{"formula": "amorphous In-Ga-Zn oxide (In:Ga:Zn = 1:1:4)", "case": "Zn atom (bonded to 4 O; 2.63 Å from the defect) at interstitial H (charge -1; as a hydroxyl; nearest metals Zn at 2.5 Å, Zn at 2.5 Å, Zn at 2.5 Å, Zn at 2.6 Å and Zn at 3.1 Å)", "xc": "LAK on r²SCAN geometries", "remark": "such values missed their lab check; a learned potential made the glass; metals trap two of the electrons, and in HSE06 such forms are almost never as stable as charge +1; the sign means little, as η is near 1", "quadrupole coupling C_Q of ⁶⁷Zn [MHz]": 20.7}
{"formula": "amorphous In-Ga-Zn oxide (In:Ga:Zn = 2:1:2)", "case": "Zn atom (bonded to 4 O; 3.17 Å from the defect) at an O vacancy (charge +2; the missing O was bonded to 2 In, 1 Ga and 1 Zn; nearest metals Zn at 2.0 Å, Ga at 2.4 Å, In at 2.4 Å, In at 2.4 Å and Zn at 3.2 Å)", "xc": "HSE06 on r²SCAN geometries", "remark": "such values missed their lab check; a learned potential made the glass; includes a lasting rearrangement of the glass", "quadrupole coupling C_Q of ⁶⁷Zn [MHz]": 28.4}
{"formula": "amorphous Ga-Zn oxide (Ga:Zn = 1:2)", "case": "Zn atom (neighbours O at 1.92, 1.92 and 2.05 Å; H at 1.63 Å; nearest metal Zn at 2.60 Å; 1.63 Å from the defect) at an O vacancy holding one H (charge -1; as H on metal; the missing O was bonded to 4 Zn; nearest metals Zn at 1.6 Å, Zn at 1.8 Å, Zn at 1.9 Å, Zn at 2.1 Å and Zn at 2.9 Å)", "xc": "r2SCAN", "remark": "such values missed their lab check; a learned potential made the glass; it may ionize in a larger cell; metals trap two of the electrons, and in HSE06 such forms are almost never as stable as charge +1", "quadrupole coupling C_Q of ⁶⁷Zn [MHz]": 31.9, "field-gradient asymmetry η": 0.39}
{"formula": "melt-quenched amorphous InGaZnO4 (quench rate 3 K/ps)", "case": "Zn atom (bonded to 5 O; 3.52 Å from the defect) at interstitial H (charge -1; as a hydroxyl; nearest metals Ga at 2.4 Å, Ga at 2.5 Å, Zn at 2.5 Å, Ga at 2.6 Å and In at 2.7 Å)", "xc": "r2SCAN", "remark": "such values missed their lab check; a learned potential made the glass; metals trap two of the electrons, and in HSE06 such forms are almost never as stable as charge +1; includes a lasting rearrangement of the glass; the sign means little, as η is near 1", "quadrupole coupling C_Q of ⁶⁷Zn [MHz]": 20.4, "field-gradient asymmetry η": 0.93}
{"formula": "amorphous In-Ga-Zn-O (In:Ga:Zn = 2:2:1)", "case": "Zn atom (bonded to 5 O; 2.47 Å from the defect) at interstitial H (charge -1; as a hydroxyl; nearest metals Zn at 2.5 Å, Ga at 2.5 Å, In at 2.8 Å, Zn at 2.8 Å and In at 3.0 Å)", "xc": "r2SCAN", "remark": "such values missed their lab check; a learned potential made the glass; metals trap two of the electrons, and in HSE06 such forms are almost never as stable as charge +1", "quadrupole coupling C_Q of ⁶⁷Zn [MHz]": 11.0, "field-gradient asymmetry η": 0.20}
{"formula": "amorphous In-Ga-Zn-O (In:Ga:Zn = 5:1:6)", "case": "Zn atom (bonded to 4 O; 3.71 Å from the defect) at an O vacancy (charge +2; the missing O was bonded to 2 In and 1 Ga; nearest metals In at 2.2 Å, Ga at 2.5 Å, Zn at 3.2 Å, Zn at 3.3 Å and In at 3.3 Å)", "xc": "HSE06 on r²SCAN geometries", "remark": "such values missed their lab check; a learned potential made the glass; includes a lasting rearrangement of the glass", "quadrupole coupling C_Q of ⁶⁷Zn [MHz]": 22.4}
{"formula": "gallium zinc oxide (amorphous, 1 Ga per 5 Zn)", "case": "Zn atom (bonded to 4 O; 2.63 Å from the defect) at interstitial H (charge -1; as a hydroxyl; nearest metals Ga at 2.4 Å, Zn at 2.5 Å, Zn at 2.5 Å, Zn at 2.6 Å and Zn at 3.0 Å)", "xc": "HSE06 on r²SCAN geometries", "remark": "such values missed their lab check; a learned potential made the glass; it may ionize in a larger cell; metals trap two of the electrons, and in HSE06 such forms are almost never as stable as charge +1; includes a lasting rearrangement of the glass", "quadrupole coupling C_Q of ⁶⁷Zn [MHz]": 10.5}
{"formula": "amorphous In-Ga-Zn-O (In:Ga:Zn = 4:2:3)", "case": "Zn atom (bonded to 5 O; 3.08 Å from the defect) at an O vacancy holding one H (charge +1; as H on metal; the missing O was bonded to 3 In and 1 Zn; nearest metals In at 2.1 Å, In at 2.3 Å, Zn at 2.4 Å, In at 2.7 Å and Zn at 3.1 Å)", "xc": "r2SCAN", "remark": "such values missed their lab check; a learned potential made the glass; the sign means little, as η is near 1", "quadrupole coupling C_Q of ⁶⁷Zn [MHz]": -11.9, "field-gradient asymmetry η": 0.94}
{"formula": "amorphous In-Ga-Zn-O (In:Ga:Zn = 1:3:6)", "case": "Zn atom (bonded to 4 O at 1.93 to 2.04 Å), non-defective cell, melt-quench realization 1", "xc": "HSE06 on r²SCAN geometries", "remark": "such values missed their lab check; a learned potential made the glass", "quadrupole coupling C_Q of ⁶⁷Zn [MHz]": -15.5}
{"formula": "amorphous In-Ga-Zn oxide (In:Ga:Zn = 2:1:3)", "case": "Zn atom (bonded to 5 O at 1.92 to 2.19 Å), defect-free, quenched sample 1", "xc": "HSE06 on r²SCAN geometries", "remark": "such values missed their lab check; a learned potential made the glass", "quadrupole coupling C_Q of ⁶⁷Zn [MHz]": -28.7}
{"formula": "indium zinc oxide (amorphous, 1 In per 3 Zn)", "case": "Zn atom (bonded to 4 O; 3.32 Å from the defect) at an O vacancy (charge +2; the missing O was bonded to 1 In and 4 Zn; nearest metals Zn at 2.0 Å, Zn at 2.0 Å, In at 2.3 Å, Zn at 2.8 Å and Zn at 2.9 Å)", "xc": "LAK on r²SCAN geometries", "remark": "such values missed their lab check; a learned potential made the glass", "quadrupole coupling C_Q of ⁶⁷Zn [MHz]": -15.0}
{"formula": "indium zinc oxide (amorphous, 1 In per 5 Zn)", "case": "Zn atom (bonded to 4 O at 1.93 to 2.01 Å) (the higher in coupling of 2 such), non-defective cell, melt-quench realization 1", "xc": "LAK on r²SCAN geometries", "remark": "such values missed their lab check; a learned potential made the glass", "quadrupole coupling C_Q of ⁶⁷Zn [MHz]": 25.4}